Calculated properties

V_O + 2 H near the a-HfO2/a-InGaZnO4 interface, 2.4 Å into the amorphous InGaZnO4 from interface 1
functional: HSE06
remark: one site in one model; one charge is only metastable; the glass itself may hold the carrier; includes a wider rearrangement of the stack; this method missed its lab check
defect level (+2/+1) above E_V of a-InGaZnO4: 3.18 eV
defect level (+2/0) above E_V of a-InGaZnO4: 3.13 eV
defect level (+1/0) above E_V of a-InGaZnO4: 3.08 eV

a Ga vacancy with added H near the interface of amorphous SiO2 on amorphous InGaZnO4, 2.6 Å into the amorphous InGaZnO4 from interface 1
functional: HSE06
remark: one site in one model; a metastable level; the glass itself may hold the carrier; includes a wider rearrangement of the stack; this method missed its lab check
defect level (0/-1) above E_V of a-InGaZnO4: 1.79 eV

an O vacancy near the interface of amorphous Al2O3 on amorphous InGaZnO4, 1.2 Å into the amorphous Al2O3 from interface 1
functional: r2SCAN
remark: one site in one model; one charge is only metastable; includes a wider rearrangement of the stack; a lower structure may be missing; the same calculation in HSE06 missed its lab check
defect level (+2/+1) above E_V of a-InGaZnO4: 3.09 eV
defect level (+2/0) above E_V of a-InGaZnO4: 2.30 eV